Relaxed structures from a DFT study of these cases:
- Ir in place of one Mo atom in the top plane of the Mo(100) surface
- Ir in place of one Mo atom 1.4 Å below the Mo(100) surface
- Ir in place of one Mo atom 3.0 Å below the Mo(100) surface
- Ir in place of one Mo atom 4.6 Å below the Mo(100) surface

They can include metastable forms, forms that only their symmetry keeps from distorting, and reference structures, such as a clean host or a free molecule. Many lattices were held, and may come from another functional. Learned potentials proposed many of the starting structures, and made any amorphous part.

A slab (1 Ir and 55 Mo atoms), relaxed in rev-vdW-DF2 with the first 16 atoms held:
56
Lattice="8.9059 0 0 0 8.9059 0 0 0 22.9" pbc="T T F"
Mo 2.227 0 5.5
Mo 6.679 0 5.5
Mo 0 2.227 5.5
Mo 4.453 2.227 5.5
Mo 2.227 4.453 5.5
Mo 6.679 4.453 5.5
Mo 0 6.679 5.5
Mo 4.453 6.679 5.5
Mo 0 0 7.074
Mo 4.453 0 7.074
Mo 2.227 2.227 7.074
Mo 6.679 2.227 7.074
Mo 0 4.453 7.074
Mo 4.453 4.453 7.074
Mo 2.227 6.679 7.074
Mo 6.679 6.679 7.074
Mo 2.225 0.001 8.617
Mo 6.681 0.001 8.618
Mo 0 2.227 8.613
Mo 4.452 2.227 8.612
Mo 2.225 4.452 8.617
Mo 6.681 4.452 8.618
Mo 0.001 6.68 8.612
Mo 4.452 6.679 8.63
Mo 0 0 10.219
Mo 2.227 2.226 10.219
Mo 6.679 2.226 10.219
Mo 0 4.453 10.219
Mo 4.453 4.457 10.22
Mo 2.231 6.679 10.22
Mo 6.675 6.679 10.22
Mo 4.453 8.901 10.22
Mo 4.454 2.227 11.736
Mo -0.001 6.679 11.736
Mo 2.221 0.005 11.764
Mo 6.685 0.006 11.765
Mo 8.905 2.227 11.76
Mo 2.221 4.447 11.764
Mo 6.685 4.448 11.764
Mo 4.453 6.679 11.786
Mo 0 0.012 13.405
Mo 4.453 0.048 13.372
Mo 2.215 2.227 13.405
Mo 6.69 2.227 13.406
Mo 0 4.442 13.406
Mo 4.453 4.405 13.372
Mo 2.178 6.679 13.373
Mo 6.727 6.679 13.372
Ir 4.454 6.68 14.69
Mo 0.001 2.226 14.771
Mo 4.442 2.229 14.757
Mo 2.297 4.524 14.767
Mo 6.609 4.521 14.767
Mo 8.903 6.686 14.757
Mo 2.301 8.829 14.768
Mo 6.606 8.834 14.767

A slab (1 Ir and 55 Mo atoms), relaxed in rev-vdW-DF2 with the first 16 atoms held:
56
Lattice="8.9059 0 0 0 8.9059 0 0 0 22.9" pbc="T T F"
Mo 2.227 0 5.5
Mo 6.679 0 5.5
Mo 0 2.227 5.5
Mo 4.453 2.227 5.5
Mo 2.227 4.453 5.5
Mo 6.679 4.453 5.5
Mo 0 6.679 5.5
Mo 4.453 6.679 5.5
Mo 0 0 7.074
Mo 4.453 0 7.074
Mo 2.227 2.227 7.074
Mo 6.679 2.227 7.074
Mo 0 4.453 7.074
Mo 4.453 4.453 7.074
Mo 2.227 6.679 7.074
Mo 6.679 6.679 7.074
Mo 2.225 0 8.617
Mo 6.679 0.001 8.626
Mo 4.453 2.228 8.618
Mo 8.904 2.228 8.621
Mo 2.226 4.455 8.621
Mo 6.678 4.453 8.628
Mo 0 6.68 8.629
Mo 4.452 6.68 8.626
Mo 0.003 0.004 10.217
Mo 4.452 0 10.217
Mo 2.226 2.227 10.232
Mo 6.675 2.227 10.205
Mo 4.447 4.449 10.218
Mo 0.002 4.451 10.21
Mo 2.227 6.685 10.206
Mo 6.681 6.678 10.201
Mo 2.234 0.026 11.752
Mo 6.68 0.001 11.77
Mo 0.009 2.222 11.757
Mo 4.427 2.216 11.755
Mo 2.229 4.451 11.758
Mo 6.673 4.458 11.783
Mo 4.456 6.678 11.77
Mo 8.902 6.685 11.784
Mo 6.648 2.231 13.342
Mo 0.057 0.033 13.377
Mo 0.034 4.413 13.359
Mo 4.418 4.397 13.382
Mo 2.229 6.726 13.351
Mo 6.669 6.697 13.354
Mo 4.442 8.901 13.373
Ir 2.162 2.357 13.601
Mo 6.83 0.105 14.787
Mo 4.509 2.078 14.779
Mo 8.654 2.169 14.821
Mo 6.797 4.616 14.813
Mo 2.227 4.759 14.837
Mo 4.421 6.46 14.798
Mo 8.809 6.488 14.814
Mo 2.296 8.899 14.764

A slab (1 Ir and 55 Mo atoms), relaxed in rev-vdW-DF2 with the first 16 atoms held:
56
Lattice="8.9059 0 0 0 8.9059 0 0 0 22.9" pbc="T T F"
Mo 2.227 0 5.5
Mo 6.679 0 5.5
Mo 0 2.227 5.5
Mo 4.453 2.227 5.5
Mo 2.227 4.453 5.5
Mo 6.679 4.453 5.5
Mo 0 6.679 5.5
Mo 4.453 6.679 5.5
Mo 0 0 7.074
Mo 4.453 0 7.074
Mo 2.227 2.227 7.074
Mo 6.679 2.227 7.074
Mo 0 4.453 7.074
Mo 4.453 4.453 7.074
Mo 2.227 6.679 7.074
Mo 6.679 6.679 7.074
Mo 2.227 0.001 8.629
Mo 6.678 0 8.622
Mo 0.001 2.226 8.617
Mo 4.449 2.226 8.628
Mo 2.227 4.452 8.629
Mo 6.678 4.452 8.622
Mo 0.003 6.679 8.623
Mo 4.451 6.679 8.628
Mo 0.006 0.006 10.211
Mo 4.451 0 10.208
Mo 2.224 2.226 10.237
Mo 6.663 2.226 10.197
Mo 0.006 4.447 10.211
Mo 4.451 4.453 10.208
Mo 2.229 6.679 10.211
Mo 6.686 6.679 10.201
Mo 8.872 2.226 11.739
Mo 2.245 0.016 11.79
Mo 4.429 2.226 11.785
Mo 2.245 4.438 11.79
Mo 6.69 4.461 11.763
Mo 0.008 6.68 11.776
Mo 4.453 6.679 11.778
Mo 6.69 8.897 11.764
Mo 6.637 2.227 13.341
Mo 4.506 4.455 13.348
Mo 4.506 8.904 13.348
Mo 0.019 0.018 13.374
Mo 0.019 4.436 13.374
Mo 2.194 6.68 13.361
Mo 6.685 6.679 13.357
Ir 1.952 2.227 13.523
Mo 4.242 2.226 14.727
Mo 2.479 4.491 14.792
Mo 6.886 4.465 14.81
Mo 4.231 6.679 14.792
Mo 8.713 6.679 14.809
Mo 2.48 8.87 14.792
Mo 6.887 8.894 14.81
Mo 8.545 2.226 14.865

A slab (1 Ir and 55 Mo atoms), relaxed in rev-vdW-DF2 with the first 16 atoms held:
56
Lattice="8.9059 0 0 0 8.9059 0 0 0 22.9" pbc="T T F"
Mo 2.227 0 5.5
Mo 6.679 0 5.5
Mo 0 2.227 5.5
Mo 4.453 2.227 5.5
Mo 2.227 4.453 5.5
Mo 6.679 4.453 5.5
Mo 0 6.679 5.5
Mo 4.453 6.679 5.5
Mo 0 0 7.074
Mo 4.453 0 7.074
Mo 2.227 2.227 7.074
Mo 6.679 2.227 7.074
Mo 0 4.453 7.074
Mo 4.453 4.453 7.074
Mo 2.227 6.679 7.074
Mo 6.679 6.679 7.074
Mo 2.226 0 8.614
Mo 6.68 0 8.613
Mo 4.457 2.231 8.613
Mo 8.903 2.23 8.623
Mo 2.225 4.453 8.605
Mo 4.457 6.675 8.613
Mo 8.903 6.676 8.623
Mo 6.68 4.453 8.652
Mo 4.454 0 10.213
Mo 8.902 0 10.209
Mo 2.226 2.231 10.218
Mo 6.682 2.208 10.197
Mo 0.019 4.453 10.201
Mo 4.44 4.453 10.209
Mo 2.226 6.675 10.218
Mo 6.682 6.698 10.196
Mo 2.234 0 11.743
Mo 2.241 4.453 11.75
Mo 6.671 0 11.774
Mo 4.454 2.245 11.751
Mo 8.894 2.246 11.782
Ir 6.679 4.454 11.819
Mo 4.454 6.661 11.751
Mo 8.894 6.66 11.782
Mo 0.036 0 13.353
Mo 4.45 0 13.378
Mo 2.241 2.224 13.393
Mo 6.621 2.2 13.367
Mo 0.104 4.453 13.383
Mo 4.403 4.453 13.439
Mo 2.24 6.682 13.393
Mo 6.621 6.706 13.367
Mo 6.911 4.452 14.742
Mo 2.27 0.001 14.756
Mo 6.953 -0.001 14.833
Mo 4.441 2.186 14.762
Mo 8.641 2.246 14.806
Mo 2.284 4.454 14.781
Mo 4.44 6.723 14.763
Mo 8.641 6.658 14.806

A slab (1 Ir and 55 Mo atoms), relaxed in rev-vdW-DF2 with the first 16 atoms held:
56
Lattice="8.9059 0 0 0 8.9059 0 0 0 22.9" pbc="T T F"
Mo 2.227 0 5.5
Mo 6.679 0 5.5
Mo 0 2.227 5.5
Mo 4.453 2.227 5.5
Mo 2.227 4.453 5.5
Mo 6.679 4.453 5.5
Mo 0 6.679 5.5
Mo 4.453 6.679 5.5
Mo 0 0 7.074
Mo 4.453 0 7.074
Mo 2.227 2.227 7.074
Mo 6.679 2.227 7.074
Mo 0 4.453 7.074
Mo 4.453 4.453 7.074
Mo 2.227 6.679 7.074
Mo 6.679 6.679 7.074
Mo 2.227 0 8.624
Mo 6.683 0 8.606
Mo 4.457 2.229 8.618
Mo 8.903 2.23 8.614
Mo 2.227 4.453 8.61
Mo 4.457 6.677 8.618
Mo 8.903 6.676 8.615
Mo 6.68 4.453 8.652
Mo 4.458 0 10.212
Mo 8.904 0 10.219
Mo 2.228 2.23 10.212
Mo 6.677 2.205 10.203
Mo 0.026 4.453 10.204
Mo 4.431 4.453 10.199
Mo 2.228 6.676 10.212
Mo 6.678 6.701 10.203
Mo 2.218 0 11.776
Mo 6.695 0 11.752
Mo 4.476 2.245 11.772
Mo 8.879 2.246 11.754
Mo 2.223 4.453 11.771
Ir 6.692 4.453 11.768
Mo 4.477 6.661 11.771
Mo 8.879 6.66 11.754
Mo 4.492 0 13.343
Mo 8.892 0 13.391
Mo 2.196 2.236 13.357
Mo 6.681 2.189 13.418
Mo 0.038 4.452 13.418
Mo 4.458 4.453 13.388
Mo 2.196 6.67 13.356
Mo 6.683 6.717 13.419
Mo 6.722 4.452 14.697
Mo 2.478 0.001 14.813
Mo 6.717 0.001 14.783
Mo 4.224 2.191 14.811
Mo 8.847 2.245 14.756
Mo 2.446 4.453 14.822
Mo 4.225 6.714 14.81
Mo 8.847 6.659 14.756

A slab (1 Ir and 55 Mo atoms), relaxed in rev-vdW-DF2 with the first 16 atoms held:
56
Lattice="8.9059 0 0 0 8.9059 0 0 0 22.9" pbc="T T F"
Mo 2.227 0 5.5
Mo 6.679 0 5.5
Mo 0 2.227 5.5
Mo 4.453 2.227 5.5
Mo 2.227 4.453 5.5
Mo 6.679 4.453 5.5
Mo 0 6.679 5.5
Mo 4.453 6.679 5.5
Mo 0 0 7.074
Mo 4.453 0 7.074
Mo 2.227 2.227 7.074
Mo 6.679 2.227 7.074
Mo 0 4.453 7.074
Mo 4.453 4.453 7.074
Mo 2.227 6.679 7.074
Mo 6.679 6.679 7.074
Mo 2.254 0 8.596
Mo 6.654 0 8.596
Mo 4.452 2.228 8.627
Mo 0 2.252 8.595
Mo 2.229 4.453 8.627
Mo 6.679 4.453 8.627
Mo 0 6.654 8.595
Mo 4.452 6.678 8.627
Ir 0.002 0 10.184
Mo 4.455 0 10.208
Mo 2.196 2.198 10.207
Mo 6.71 2.196 10.206
Mo 0.001 4.453 10.213
Mo 4.456 4.453 10.211
Mo 2.196 6.708 10.207
Mo 6.71 6.71 10.206
Mo 2.258 0 11.798
Mo 6.66 0 11.806
Mo 4.451 2.226 11.771
Mo 8.903 2.257 11.8
Mo 2.229 4.453 11.769
Mo 6.686 4.453 11.773
Mo 8.903 6.649 11.8
Mo 4.451 6.68 11.771
Mo 0.024 0 13.304
Mo 4.48 0 13.382
Mo 2.21 2.228 13.36
Mo 6.654 2.236 13.364
Mo 0.03 4.453 13.397
Mo 4.471 4.453 13.367
Mo 2.21 6.678 13.36
Mo 6.654 6.67 13.364
Mo 2.423 0 14.794
Mo 6.941 -0.001 14.808
Mo 4.248 2.214 14.799
Mo 8.691 2.184 14.802
Mo 2.432 4.453 14.796
Mo 6.884 4.453 14.802
Mo 4.249 6.693 14.799
Mo 8.692 6.722 14.802
